First-principles data

BEEF-vdW predicts that Ni$_{3}$Sn$_{2}$Sb(110) [Cmcm] (thickness t = 11.8 Å) (remark: doubtful: it includes the strain energy of another functional's geometry) has a surface energy per unit area of 1.1 J m⁻². PET-MAD-S 1.6 (machine-learned potential) gives a neutral Li interstitial in Si5Ge3Sn2 [Imm2] (30-atom cell, from the pure elements) a ΔE$_{f}$ of -0.2 eV. LDA gives a Zr$_{Bi}$ center in eulytine (bismuth orthosilicate) (sublattice concentration 1/8) a total magnetic moment per cell of 0.997 μB and a maximum atom-resolved spin moment of 0.433 μB. BLYP gives the (100) surface of Cu2GeSSe2 [Imm2] (11.7 Å film) an electron work function of 4.9 eV.